Simulation summary

crystal  symmetry  case  method  average volume per atom [Å^3/atom]
CoAg3Cu2  P4mm  -  EAM (force field)  14.6
SbAlO3  P4mm  0.5 GPa  rev-vdW-DF2  11.5
Sc2YN3  P-3m1  -  MACE-MPA-0 (machine-learned potential)  12.6
ordered AsSbSe0.5Te2.5  R3m  -  PBE+D3(BJ)  28.3